Within DFT (r2SCAN), a single O atom inserted into amorphous Ti37Al27C36 (in one cell, at the highest saddle of the easiest endless path, with nearby atoms Al 1.80, Al 1.87, Ti 1.96, Ti 2.46 Å away) (remark: a learned potential made the glass) is found to have an imaginary vibrational frequency of O in the fixed host (lowest of three modes) of 115 cm⁻¹, a vibrational wavenumber of O in the frozen host (intermediate of three modes) of 469 cm⁻¹ and a wavenumber of the highest of three localised oxygen modes in a rigid host of 576 cm⁻¹.